First-principles data

- Pb4SSeTe2 [P3m1]: MACE-MPA-0 (machine-learned potential) formation energy -0.37 eV/atom
- Ta2NbSi6 [C222]: LDA density of states at the Fermi level 0.363 states/eV per atom
- CoCd2 [Fddd]: RPBE volume 18.8 Å³/atom
- Li2FeNi3O8 [R-3m], +3% axial strain in the [0001] direction: PET-OMat-S (machine-learned potential) energy relative to the unstrained cell 4.740 meV/atom, uniaxial stress, positive in tension 5.209 GPa
- MgCuPCl [Pmm2], +0.75% uniaxial strain along [100]: PBEsol density of states within about 0.2 eV of the Fermi level 0.265 states/eV per atom, mean Fermi velocity 4.680 10⁵ m/s
- wurtzite ZnO, +1.6% axial strain in the [1-100] direction: GW (G0W0 from PBE) calculated band gap 1.85 eV [expt.: unstrained ZnO (P63mc): band gap = 3.4 eV (0 K)]
- CuPtSb [F-43m]: LDA formation energy -0.17 eV/atom
- Ta2VC3 [Immm]: PET-OMAD-S (machine-learned potential) formation energy -0.60 eV/atom
- SiO2 [P6_222], +1% axial strain in the [0001] direction: r2SCAN electron effective mass 0.52 m_e [expt.: SiO2 (amorphous): electron mass = 0.5 m_e (film, tunnelling effective mass, thermally grown thin oxide, Fowler-Nordheim tunnelling)]
- cubic CdS [F-43m]: r2SCAN bulk modulus 61 GPa [expt.: CdS (P63mc): bulk modulus = 62 GPa]
- TiMoTe4, atomically thin sheet, uniaxial strain εxx = -1%, x ∥ shortest lattice vector: rev-vdW-DF2 density of states within about 0.2 eV of the Fermi level 0.635 states/eV per atom
- Li5AgCl6 [P-3m1], -1.5% axial strain in the [1-100] direction: PET-MAD-S 1.6 (machine-learned potential) energy relative to the unstrained cell 0.619 meV/atom, uniaxial stress, positive in tension -0.769 GPa
- LaHfN2 [P4/mmm]: PBE (remark: doubtful: it includes the strain energy of another functional's geometry) formation energy -1.17 eV/atom
- TiNbN2 [P-6m2]: LDA density of states within about 0.2 eV of the Fermi level 0.456 states/eV per atom, mean Fermi velocity 3.737 10⁵ m/s
- WSTe [R3m]: GW (G0W0 from PBE) calculated smallest direct gap 2.043 eV
- InGa3B2P6 [P-4m2]: PET-OMAD-S (machine-learned potential) lowest optical phonon at the zone centre (negative if imaginary) 51.29 cm⁻¹